compound	symmetry	case	method	remark	result
trimolybdenum silicide (Mo3Si)	Pm-3n, cubic	Ti diffusion via vacancies, on Mo's site, paired with a vacancy of Mo	r2SCAN meta-GGA	not checked against measurements	E_b(solute–vacancy), with E_b > 0 for attraction -0.05 eV
clean RuAl(110)	-	ordered monolayer of the thiol C4H10S (R-SH → RS* + ½ H2, R = butyl), 3.19 molecules per nm², 2 per cell	optB88-vdW on rev-vdW-DF2 geometries	not checked against measurements; r2SCAN+rVV10's magnetism here may be an artefact	monolayer formation energy per molecule from the uncoated substrate and the vapor (negative values favorable) -2.45 eV
wurtzite gallium(III) nitride	P6_3mc, hexagonal	Si–Li complex (SiGa–LiGa), charge +1, spin 1, about C1 symmetry, nucleus: Ga with 4 N at 1.93 to 1.95 Å, 1.95 Å from the atom with the most spin	PBEsol on HSE06 geometries	the isotropic part lacks core polarization	A_iso(⁶⁹Ga) -35.7 MHz; axial hyperfine coupling constant b of ⁶⁹Ga (with A∥ = a + 2b) -1.00 MHz
reaction AlH(acac)* → AlH* + acac* on Al/Cu-terminated θ-CuAl2(101)	-	acac: acetylacetonate	harmonic transition-state theory on optB88-vdW//rev-vdW-DF2	the same calculation in rev-vdW-DF2 missed its lab check on barriers	log10 of the forward rate constant in s⁻¹ at 200 °C 0.5; log10 of the forward rate constant in s⁻¹ at 300 °C 3.1; log10 of the forward rate constant in s⁻¹ at 400 °C 4.9; lg(k_rev/s⁻¹) at 300 °C, site-normalised, unit coverages 8.7
HfSiO4	I41/amd	Cd on Hf's site, with the pure elements as reservoirs	r²SCAN with HSE06 band edges	not checked against measurements	defect formation energy E^f for a mid-gap Fermi level 7.87 eV; equilibrium charge state for a mid-gap Fermi level -2 e
interstitial W in a-SiOₓ with stoichiometry parameter x = 1.5	-	charge +1, Fermi level at mid-gap, mean over cells' lowest sites	r²SCAN+rVV10 on r²SCAN geometries	not checked against measurements; the glass is a bond-switching model	solution energy with respect to elemental bulk W 5.27 eV; insertion energy relative to an isolated W atom -3.08 eV
a-Al2SiO5	-	reaction Al-O + H2 → Al-H + H-O of one molecule with one Al-O bond, at one 1.74 Å bond picked as typical, with the attacked Al bonded to 4 O, and the leaving O to 3 Al at angles of 100° and 129° to the bond	PBE0-D3(BJ) on r²SCAN+rVV10 geometries	not checked against measurements; a learned potential made the glass; the search is unsure in glasses with a metal	energy of the molecular precursor state relative to the gas-phase molecule plus the empty glass 1.00 eV
loss of one F atom from adsorbed RuOF4 to the Ru(0001) surface, leaving RuOF3* and F*, at an aluminum precoverage of 13.8 atoms per nm²	-	1.02 nm² cell	RPBE//rev-vdW-DF2	further bonds break past the saddle	apparent activation energy relative to the gas-phase reactant -6.10 eV; coverage-induced shift of the transition-state energy from its clean-surface value, both relative to the gas phase -3.26 eV
ordered inverse spinel dizinc stannate	P4_122, tetragonal	substitutional Ce on the Sn site (CeSn)	r2SCAN meta-GGA	this charge state isn't settled	d_NN(Ce–O) at q = +1 2.13 Å; off-center displacement of Ce (charge state +1) 0.22 Å
beta-gallia	C2/m, monoclinic	Li–Ca complex (LiGa–CaGa), charge -2, spin 1/2, on the Ga site with 4 O at a mean 1.84 Å and the Ga site with 6 O at a mean 2.00 Å, about C1 symmetry, nucleus: O with 3 Ga at 1.84 to 1.96 Å, 2.76 Å from the atom with the most spin	PBEsol on HSE06 geometries	-	isotropic ¹⁷O hyperfine constant A_iso 0.06 MHz; anisotropic ¹⁷O hyperfine coupling constant b (A∥ = a + 2b) -3.06 MHz; ¹⁷O C_Q 6.91 MHz; spin-up minus spin-down electron count in the atom's Voronoi cell 0.016 electrons
Co(CO)2(NO)* → Co(CO)(NO)* + CO* on Al/Co-terminated CoAl(110)	-	-	harmonic transition-state theory on rev-vdW-DF2	this method missed its lab check on barriers; a ligand is bound by another atom than usual	lg(k_rev/s⁻¹) at 300 °C, site-normalised, unit coverages 6.7
single platinum adatom at the B-type step edge, with its triangular microfacet, on cobalt (0001)	-	-	transition-state theory on RPBE	the same calculation in r2SCAN+rVV10 missed its lab check on barriers; the adatom is metastable, as it's lower once it enters or rearranges the surface; the prefactor is assumed, and may be tenfold off; only a scale, as the barrier is under 3 kT	single-path rate of adatom descent at the step via atomic exchange at 250 °C 1.2e+11 s⁻¹; single-path rate of adatom descent at the step via atomic exchange at 400 °C 2.1e+11 s⁻¹